| compound | symmetry | system | method | result |
|---|---|---|---|---|
| ZnTiF<sub>6</sub> | Fm-3m, no. 225 | - | DFT (r2SCAN) | E<sub>form</sub> -3.28 eV per atom |
| Mo<sub>2</sub>CuBe<sub>3</sub> | R-3m, no. 166 | - | DFT (PBEsol) | electron-phonon-coupling-weighted log-average phonon energy 34.1 meV; λ<sub>L</sub> (clean limit) 48 nm; superconducting coherence length in the clean limit 672 nm; product λ⟨ω²⟩ of EPC constant and mean square phonon frequency 727 meV² |
| CdZnS<sub>2</sub> | I-42d, no. 122 | without spin polarization | DFT (r2SCAN) | computed smallest direct band-gap energy E<sub>g</sub>,dir 1.98 eV |
| RuPtIn<sub>2</sub>Sn<sub>2</sub> | R-3m, no. 166 | - | DFT (r2SCAN) | E<sub>form</sub> -0.31 eV per atom |